Crystal, Symmetry, Method, Remark, Mixing energy relative to BaCuSb and SrCuSb in the P63/mmc structure [meV/atom]
Ba3SrCu4Sb4, C2/m, r2SCAN+SOC, doubtful: it includes the strain energy of another functional's geometry, 4.812